Simulation summary

With r2SCAN+U, we obtain for a random alloy of LaV0.75Sc0.25O3 [P21/c] a formation enthalpy of -3.42 eV/atom.

Calculations on a disordered solid solution of Ba<sub>0.65</sub>Ca<sub>0.35</sub>MoO<sub>4</sub> [I4<sub>1</sub>/a] with r2SCAN yield a formation enthalpy of -2.74 eV/atom.

Calculations on ordered Hf<sub>0.5</sub>Zr<sub>0.5</sub>Se<sub>2</sub> [C2/m] with r2SCAN+rVV10 yield a formation enthalpy of -1.55 eV/atom.

Calculations on a disordered solid solution of In<sub>0.111</sub>Ga<sub>0.889</sub>As [F-43m] with r2SCAN+rVV10 yield a formation enthalpy of -0.42 eV/atom.

With r2SCAN+U, we obtain for a disordered solid solution of YV<sub>0.25</sub>Co<sub>0.75</sub>O<sub>3</sub> [Pnma] a formation enthalpy of -2.79 eV/atom.

With r2SCAN, we obtain for a disordered solid solution of Y<sub>1.25</sub>Sc<sub>3.75</sub>Ge<sub>3</sub> [P6<sub>3</sub>/mcm] a formation enthalpy of -0.89 eV/atom.

With r2SCAN, we obtain for O<sub>5</sub>TaV [Pnma] a formation enthalpy of -2.83 eV/atom.

With r2SCAN, we obtain for In<sub>8</sub>IrO<sub>8</sub> [Fm-3m] a formation enthalpy of -1.46 eV/atom.

Calculations on a disordered solid solution of Ta<sub>0.5</sub>V<sub>1.5</sub>GaC [P6<sub>3</sub>/mmc] with r2SCAN yield a formation enthalpy of -0.57 eV/atom.

With r2SCAN, we obtain for a random alloy of Cu2Hg0.5Mn0.5GeS4 [Pmn21] a formation enthalpy of -0.48 eV/atom.

With r2SCAN+rVV10, we obtain for Bi<sub>2</sub>GeS<sub>4</sub> [R-3m] a formation enthalpy of -0.34 eV/atom.

Calculations on a disordered solid solution of La<sub>0.5</sub>Bi<sub>1.5</sub>Sn<sub>2</sub>O<sub>7</sub> [Fd-3m] with r2SCAN (remark: The cell didn't keep the structure that is given, since the atoms of one kind of site moved 0.29 Å together, so its values are those of a distorted form) yield a formation enthalpy of -1.93 eV/atom.

Calculations on Ca<sub>3</sub>In<sub>2</sub>Zn<sub>4</sub> [C2/m] with r2SCAN yield a formation enthalpy of -0.40 eV/atom.

With r2SCAN, we obtain for Au<sub>2</sub>Bi [Fd-3m] a formation enthalpy of 0.02 eV/atom.

With r2SCAN, we obtain for a disordered solid solution of Ta<sub>0.25</sub>Hf<sub>0.75</sub>B<sub>2</sub> [P6/mmm] a formation enthalpy of -0.98 eV/atom.

With r2SCAN+U, we obtain for BaCoGd<sub>2</sub>O<sub>5</sub> [Immm] a formation enthalpy of -3.07 eV/atom.

Calculations on a disordered solid solution of V<sub>0.75</sub>Mn<sub>0.25</sub>O<sub>2</sub> [Pmma] with r2SCAN+U yield a formation enthalpy of -2.31 eV/atom.

Calculations on GePtTe<sub>4</sub> [C2/m] with r2SCAN+rVV10 yield a formation enthalpy of -0.20 eV/atom.

Calculations on a disordered solid solution of Sc<sub>2</sub>Ge<sub>0.2</sub>Si<sub>1.8</sub>O<sub>7</sub> [C2/m] with r2SCAN yield a formation enthalpy of -3.37 eV/atom.

With r2SCAN, we obtain for a disordered solid solution of V<sub>0.25</sub>Cr<sub>0.75</sub> [Im-3m] a formation enthalpy of 0.03 eV/atom.

With r2SCAN+rVV10, we obtain for BaCaGe<sub>2</sub>Rh<sub>2</sub> [P4mm] a formation enthalpy of -0.77 eV/atom.

Calculations on a disordered solid solution of Mn<sub>0.75</sub>Fe<sub>0.25</sub>CoP [Pnma] with r2SCAN yield a formation enthalpy of -0.59 eV/atom.

With r2SCAN, we obtain for F<sub>11</sub>LaZr<sub>2</sub> [Ibam] a formation enthalpy of -4.17 eV/atom.

Calculations on a random alloy of LaCu0.875Al0.125O3 [R-3c] with r2SCAN yield a formation enthalpy of -2.43 eV/atom.

Calculations on a disordered solid solution of TiIr<sub>1.5</sub>Zn<sub>1.5</sub> [Pm-3m] with r2SCAN yield a formation enthalpy of -0.54 eV/atom.

Calculations on zircon-type ZrSiO<sub>4</sub> with r2SCAN yield a formation enthalpy of -3.42 eV/atom. When it is measured, the formation enthalpy is -2033.4 kJ/mol (zircon).

Calculations on a random alloy of Sr6YMn0.5Sc0.5(BO3)6 [P-1] with r2SCAN+U yield a formation enthalpy of -3.19 eV/atom.

Calculations on a random alloy of Bi2Te2Se0.867S0.133 [R-3m] with r2SCAN+rVV10 yield a formation enthalpy of -0.34 eV/atom.

Calculations on BiGd<sub>3</sub>O<sub>7</sub> [P-1] with r2SCAN yield a formation enthalpy of -2.91 eV/atom.

With r2SCAN, we obtain for Y2Cu(SO4)2(TeO3)2 [P-1] a formation enthalpy of -1.98 eV/atom.

Calculations on a disordered solid solution of NiMgGeO<sub>4</sub> [Fd-3m] with r2SCAN+U yield a formation enthalpy of -2.13 eV/atom.

With r2SCAN+rVV10, we obtain for a disordered solid solution of HgTe<sub>0.743</sub>S<sub>0.257</sub> [F-43m] a formation enthalpy of -0.16 eV/atom.